First-principles data

| Crystal | Case | Theory | Remark | Log10 of the uptake rate on Mo(110) over that on Ta2O5 (250 °C) | Log10 of the uptake rate on Mo(110) over that on Ta2O5 (400 °C) | Log10 of the uptake rate on Mo(110) over that on Ta2O5 (550 °C) |
|---|---|---|---|---|---|---|
| clean Mo(110) compared with amorphous Ta2O5 with an OH density of 4.7 nm⁻² | initial uptake of MoO2Cl2 after the inhibitor 3-hexyne (100 Pa; a layer with a one-molecule gap in each cell wherever it stays), at 10 Pa precursor | transition-state theory on optB88-vdW//r2SCAN+rVV10 (no better than guessing on published processes) | r2SCAN+rVV10 missed its lab check on sticking probabilities; first steps on ideal surfaces, not a film's selectivity; one patch of a glass that a learned potential made; the slab has a lower form; this approach missed its lab check on selectivity; uptake on Mo(110) may be too high; uptake on Ta2O5 may be too high | 0.0 | 0.0 | 0.1 |